* hexagonal Ca3 Fe1 N3 [P6_3/m]: DFT (r2SCAN) magnetic moment per atom 0.00 Bohr magnetons per atom
* monoclinic Co1 O6 Te1 Zn2 [C2/c]: r2SCAN+U magnetic moment per atom 0.00 Bohr magnetons per atom
* K3V3O8 [P-3m1]: r2SCAN+U magnetic moment per atom 0.00 Bohr magnetons per atom
* trigonal F6 Ni1 Sn1 Zn1 [P312]: r2SCAN+U magnetic moment per atom 0.00 Bohr magnetons per atom
* monoclinic O19 Sr8 V6 [C2]: r2SCAN+U magnetic moment per atom 0.00 Bohr magnetons per atom
* orthorhombic Eu1 Ir1 Sn2 [Cmcm]: DFT (r2SCAN) magnetic moment per atom 0.00 Bohr magnetons per atom
* monoclinic B2 Ba2 Cl1 Gd1 O6 [P2_1/m]: DFT (r2SCAN) magnetic moment per atom 0.00 Bohr magnetons per atom
* EuAu2Al2 [P4/nmm]: DFT (r2SCAN) magnetic moment per atom 0.00 Bohr magnetons per atom
* Ba3MgMo2O9 [C2]: r2SCAN+U magnetic moment per atom 0.00 Bohr magnetons per atom
* orthorhombic Bi1 Ca2 Mn1 O6 [Cmc2_1]: r2SCAN+U magnetic moment per atom 0.20 Bohr magnetons per atom
* triclinic Fe14 O15 [P-1]: r2SCAN+U magnetic moment per atom 0.00 Bohr magnetons per atom
* tetragonal Ge2 Mn2 Y1 [I4/mmm]: DFT (r2SCAN) magnetic moment per atom 0.00 Bohr magnetons per atom